Mg-doped Σ19(331)[1-10] symmetric tilt GB of fcc Al, most energetically favourable site, 1 impurity atom per 0.87 nm² by DFT (r2SCAN) -> shortest Mg-Al distance from the solute 2.87 Å, Bader charge of the Mg solute 1.54 e, magnesium solute atomic volume from Voronoi analysis 18.9 Å^3